With vdW-DF3-opt2, we obtain for IrCoGe4 (P4/mmm) a DOS within ~0.4 eV of E<sub>F</sub> of 0.453 states/eV per atom.
Calculations on CuGeSbTe (R3m) (on the lattice of CuGeAsTe) with v2-sregTM yield a DOS within ~0.2 eV of E<sub>F</sub> of 0.166 states/eV per atom and a mean Fermi speed of 5.337 10⁵ m/s.
Calculations on Ag2HfP2 (P-3m1) with HSE03 (remark: without LO-TO splitting) yield an ω<sub>max</sub>(Γ) of 299 cm^-1.
With r²SCAN-L, we obtain for CrV<sub>7</sub> (I4/mmm) (+3% biaxial strain in the (001) plane, other dimensions held) a DOS within ~0.2 eV of E<sub>F</sub> of 1.765 states/eV per atom, a strain energy per atom of 30.29 meV/atom and an average in-plane normal stress (+ tensile, − compressive) of 11.75 GPa.